Y3C(001) surface (Immm), Y termination above YC by r2SCAN+rVV10 => energy per unit area to cleave the crystal 122.4 meV Å⁻², tensile surface stress τ averaged over in-plane directions 0.7 N/m
NH4Sn(SO4)F(010) surface (P2_1/c), H termination above N by r2SCAN+rVV10 => energy per unit area to cleave the crystal 36.2 meV Å⁻², tensile surface stress τ averaged over in-plane directions 0.2 N/m